First-principles data

Formula	Symmetry	Theory	net magnetization [μB/atom]
IrLi3Mg2O6	C2/m	DFT (r2SCAN)	0.00
MnS4	P1	DFT (PBE)	0.00
CFe3Li	Pm-3m	DFT (PBE)	1.00
As2Sn6Te3	R-3m	rev-vdW-DF2	0.00